compound	case	theory	remark	result
free-standing ZrO2 slab (parent phase: polar orthorhombic Pca21, orientation: (011), cation layers: 8)	polar axis c, with 5 H2O taken up on each face per 38 Å² cell	one-shot HSE06 on r²SCAN+rVV10 orbitals and geometries	this method missed its lab check; some molecules are loosely bound and turn easily; sensitive to the arrangement of H; the k-mesh can miss a band edge	ionization energy from the bulk VBM at the positive polar surface 5.98 eV; ionisation potential from the bulk valence band maximum at the negatively polarised face 8.05 eV
a free-standing (100) film of 6 cation layers cut from monoclinic (P21/c) HfO2	with 1 × (3 O replaced by 2 N) on each face per 27 Å² cell	r²SCAN+rVV10	the same calculation in HSE06 missed its lab check; the k-mesh can miss a band edge	bulk-referenced IP of the surface with the higher vacuum energy 6.08 eV; ionization energy from the bulk VBM at the surface with the lower vacuum level 5.97 eV
free-standing Hf0.5Zr0.5O2 slab (parent phase: polar orthorhombic Pca21, orientation: (110), cation layers: 8)	polar axis c, Hf and Zr in alternate planes, with 2 H2O taken up on each face per 37 Å² cell	r²SCAN+rVV10	the same calculation in HSE06 missed its lab check; sensitive to the arrangement of H; the k-mesh can miss a band edge	bulk-referenced IP of the surface with the higher vacuum energy 6.81 eV; ionization energy from the bulk VBM at the surface with the lower vacuum level 6.69 eV